First-principles data

the intermetallic W$_{2}$Mo (001) surface (space group #139) (18.9 Å slab) was studied in PBE, where its DOS within ~0.2 eV of E$_{F}$ equals 0.812 states/eV per atom. Within PBEsol, CoCuGeSi (space group Pmc21) is found to have a mean atomic volume of 12.9 A^3/atom. Within PBEsol, Ga$_{\mathrm{Hg}}$ in intermetallic Pt$_{3}$Hg (space group #221) (1-in-8 replacement) is found to have a DOS within ~0.4 eV of E$_{F}$ of 0.864 states/eV per atom. the intermetallic Mg$_{2}$AgZn (110) surface (space group #225) (11.7 Å slab) was studied in PBE, where its specific surface energy equals 0.73 J/m². A neutral Mo-on-Ta antisite (next to 2 Mo and 6 Ta) in TaMo (space group R-3m) (32-atom cell) was studied in r²SCAN+rVV10, where its DOS within ~0.4 eV of E$_{F}$ equals 0.716 states/eV per atom. Within PBEsol, H$_{\mathrm{i}}^{0}$ in intermetallic BeNi (space group #123) (biaxially strained by -0.8% in the (001) plane, supercell of 32 atoms, beryllium-rich) is found to have a formation energy of 0.67 eV. V$_{\mathrm{P}}^{0}$ in zinc-blende GaP (32 atoms per supercell) was studied in PBEsol+D3 (remark: doubtful), where its net spin magnetic moment per cell equals 0.331 μ_B and its largest single-site spin moment (m$_{max}$) equals 0.020 μ_B. Within PBEsol, a (11$\bar{2}$0) slab of LiAlS$_{2}$ (lithium aluminum sulfide) (space group #156) (11.3 Å slab) is found to have a specific surface energy of 0.30 J/m². In2ScAlO6 (space group R3) was studied in r2SCAN, where its electron effective mass equals 0.35 m₀. Within LDA, the (11-20) surface of InAlPAs (space group R3m) (6.1 Å film) is found to have a calculated band gap of 0.45 eV. Within PBEsol, V$_{\mathrm{Sb}}^{0}$ in Pa$_{3}$Sb$_{4}$ (protactinium antimonide) (space group #220) (28-atom host supercell, Sb-rich regime) is found to have a formation energy of 3.09 eV. Experimentally, Na3Sb (hexagonal, P63/mmc) has a band gap of 1.1 eV (n-type photocathode). the Na3As-type Na$_{3}$Sb (0001) surface (9.5 Å slab) was studied in SCAN, where its calculated band gap equals 1.00 eV. Within LDA, a (11$\bar{2}$0) slab of ZrTiN$_{2}$ (zirconium titanium nitride) (space group #166) (7.7 Å slab) is found to have a mean nearest-neighbor separation of 2.045 angstrom, a slab thickness between the outermost nuclei of 6.066 angstrom and a minimum distance between any two atoms of 1.946 angstrom. the intermetallic Ni$_{2}$MnGa (100) surface (space group #139) (3.7 Å slab) was studied in PBEsol, where its net magnetization equals 1.12 μB per atom. Within LDA, B$_{\mathrm{C}}$ in Zr$_{2}$CS MAX phase (space group #194) (1-in-8 replacement) (remark: doubtful: it includes the strain energy of another functional's geometry) is found to have a substitutional energy of 0.66 eV. The (10-10) surface of Mg2CdZn3O6 (space group P31m) (14.9 Å film) was studied in PBEsol, where its E$_{vac}$ − E$_{VBM}$ equals 5.74 eV. Within PET-MAD-S 1.6 (machine-learned potential), a (100) slab of MgCuSe$_{2}$ (magnesium copper selenide) (space group #31) (6.0 Å slab) is found to have a specific surface energy of 0.47 J/m². The (110) surface of PbGe (space group F-43m) (6.8 Å film) was studied in PBE, where its WF equals 4.54 eV. Within LDA, a (11$\bar{2}$0) slab of TiS (titanium sulfide) (space group #187) (4.9 Å slab) is found to have a DOS within ~0.2 eV of E$_{F}$ of 1.032 states/eV per atom. The (100) surface of HfSnO4 (space group Cmmm) (3.4 Å film) was studied in PBE, where its specific surface energy equals 1.49 J/m². NaLiCdSiO$_{4}$ (space group #25) was studied in PBEsol, where its mean Na–neighbor distance (4 nearest neighbors) equals 2.264 angstrom. Ag$_{\mathrm{Ru}}$ (next to 8 Ru and 4 Ta) in intermetallic TaNbRu$_{6}$ (space group #123) (1-in-24 replacement) was studied in PBEsol, where its DOS within ~0.4 eV of E$_{F}$ equals 1.054 states/eV per atom. Within HSE06@PBE, the Cd$_{3}$ZnSe$_{2}$Te$_{2}$ (010) surface (space group #8) (4.4 Å slab) is found to have a calculated band gap of 2.72 eV. V$_{\mathrm{Ge}}^{0}$ (site 6 of 9) in Ge$_{9}$Sn (space group #160) (30 atoms per supercell) was studied in GFN1-xTB (tight binding), where its DOS within ~0.4 eV of E$_{F}$ equals 0.301 states/eV per atom. the Al$_{2}$CTe (11$\bar{2}$0) surface (space group #160) (7.3 Å slab) was studied in PBEsol, where its mean nearest-neighbor separation equals 2.092 angstrom, its slab thickness between the outermost nuclei equals 6.569 angstrom and its minimum distance between any two atoms equals 1.860 angstrom. A sheet of AlOCl (space group Pmmn) (1 layer) was studied in r²SCAN+D3(BJ), where its energy of cleavage equals 0.24 J/m². Ga$_{\mathrm{Zn}}$ (site 1 of 2) in MgZnTe$_{2}$ (magnesium zinc telluride) (space group #160) (1-in-8 replacement) was studied in PBEsol, where its substitutional energy equals 0.97 eV. Within LDA, Zn$_{6}$Te$_{5}$Se (space group #115) is found to have a harmonic mean of the directional hole effective masses of 0.187 m₀. Within PBEsol, Bi$_{2}$Sb$_{2}$STe$_{5}$ (space group #8) is found to have a minimum distance between any two atoms of 2.610 angstrom. Within HSE06, an atomically thin sheet of ScInSe$_{3}$ (scandium indium selenide) (space group #156) (layer number N = 1) is found to have a calculated E$_{g}$ (direct) of 1.580 eV. A neutral Se vacancy (site 1 of 4) in Bi3Sb3Se4S2 (space group P3m1) (36-atom cell) was studied in r²SCAN+D3(BJ) (remark: doubtful), where its DOS within ~0.4 eV of E$_{F}$ equals 0.205 states/eV per atom. When Si (Fd-3m) is measured, the work function is 4.85 eV (single crystal, (001) face, 2x1 reconstructed clean surface). the beta-tin Si (001) surface (9.8 Å slab) was studied in r2SCAN, where its WF equals 4.34 eV.